Al(acac)(CH₃)* → Al(acac)* + CH₃* on the Rh(100) surface, acac: acetylacetonate
functional: harmonic transition-state theory on optB88-vdW//rev-vdW-DF2
remark: the same calculation in rev-vdW-DF2 missed its lab check on barriers
base-10 logarithm of the forward reaction rate constant in s⁻¹ at 200 °C: 3.8
base-10 logarithm of the forward reaction rate constant in s⁻¹ at 300 °C: 5.3
base-10 logarithm of the forward reaction rate constant in s⁻¹ at 400 °C: 6.3
log10 of the backward rate constant in site⁻¹ s⁻¹ at 300 °C and unit coverages: 8.7

Ru(acac)3* -> Ru(CH₃C(O)CHC(CH₂)O)(acac)2* + H* on Ru(101̄5), CH₃ precoverage 4.1 per nm², 1.69 nm² cell, acac: acetylacetonate
functional: harmonic transition-state theory on rev-vdW-DF2
remark: this method missed its lab check on clean surfaces' barriers; may be too fast, as any rise to the separated fragments isn't counted
base-10 logarithm of the forward reaction rate constant in s⁻¹ at 200 °C: 4.8
base-10 logarithm of the forward reaction rate constant in s⁻¹ at 300 °C: 6.1
base-10 logarithm of the forward reaction rate constant in s⁻¹ at 400 °C: 7.0

reaction Ir(MeCp)(cod)* + O* → Ir(MeCp)* + cyclo[CH(O)CH2CH2CHCHCH2CH2CH]* on Ir(211), cod: 1,5-cyclooctadiene
functional: harmonic transition-state theory on r2SCAN+rVV10//rev-vdW-DF2
remark: the same calculation in rev-vdW-DF2 missed its lab check on barriers; an adsorbate's ring lies on the surface, and has nearly left its metal; a much lower path may exist
log10 of the forward rate constant in site⁻¹ s⁻¹ at 200 °C and unit coverages: -20.0
log10 of the forward rate constant in site⁻¹ s⁻¹ at 300 °C and unit coverages: -13.9
log10 of the forward rate constant in site⁻¹ s⁻¹ at 400 °C and unit coverages: -9.7

dissociation of adsorbed CH₃C(CH₃)NC(CH₃)NCH(CH₂)CH₂ into CH₃C(CH₂)NC(CH₃)NCH(CH₂)CH₂* and H* on Al-terminated NiAl(100)
functional: harmonic transition-state theory on RPBE//rev-vdW-DF2
base-10 logarithm of the forward reaction rate constant in s⁻¹ at 200 °C: 2.5
base-10 logarithm of the forward reaction rate constant in s⁻¹ at 300 °C: 4.4
base-10 logarithm of the forward reaction rate constant in s⁻¹ at 400 °C: 5.8
log10 of the backward rate constant in site⁻¹ s⁻¹ at 300 °C and unit coverages: 1.6

the reaction Al(CH3)3F* + MoF5* → Al(CH3)2F* + Mo(CH3)F5* on Mo(111)
functional: harmonic transition-state theory on rev-vdW-DF2
remark: this method missed its lab check on barriers; only an estimate, as no saddle converged; further bonds break past the saddle
log10 of the forward rate constant in site⁻¹ s⁻¹ at 200 °C and unit coverages: -3.9
log10 of the forward rate constant in site⁻¹ s⁻¹ at 300 °C and unit coverages: -0.8
log10 of the forward rate constant in site⁻¹ s⁻¹ at 400 °C and unit coverages: 1.4
log10 of the backward rate constant in site⁻¹ s⁻¹ at 300 °C and unit coverages: -6.1

reaction Ru(acac)(CO)2* → Ru(CO)2* + acac* on Al/Ru-terminated RuAl(110), acac: acetylacetonate
functional: harmonic transition-state theory on RPBE//rev-vdW-DF2
remark: DFT didn't follow the whole path
base-10 logarithm of the forward reaction rate constant in s⁻¹ at 200 °C: 1.7
base-10 logarithm of the forward reaction rate constant in s⁻¹ at 300 °C: 3.6
base-10 logarithm of the forward reaction rate constant in s⁻¹ at 400 °C: 4.9
log10 of the backward rate constant in site⁻¹ s⁻¹ at 300 °C and unit coverages: 6.0

reaction Cu(C2H5)* → Cu* + C2H5* on Al/Cu-terminated θ-CuAl2(101)
functional: harmonic transition-state theory on rev-vdW-DF2
remark: this method missed its lab check on barriers
base-10 logarithm of the forward reaction rate constant in s⁻¹ at 200 °C: 12.4
base-10 logarithm of the forward reaction rate constant in s⁻¹ at 300 °C: 12.4
base-10 logarithm of the forward reaction rate constant in s⁻¹ at 400 °C: 12.4
log10 of the backward rate constant in site⁻¹ s⁻¹ at 300 °C and unit coverages: 10.0